Computed values

Crystal; Space group; System; Functional; Lowest Γ-point phonon frequency excluding acoustic modes (imaginary reported as negative) [cm^-1]
rhombohedral H3SBr; R3m; -; HSE06+D3; 111.2
tetragonal Ti2Ir; I4/mmm; -; r2SCAN; 174.8
monoclinic mercury(II) cyanamide; P21/c; +2.4% strain applied along the [001] axis; rVV10; 32.66
trigonal Ti4Si2CN; P-3m1; -; PET-MAD-S 1.6 (machine-learned potential); 122.4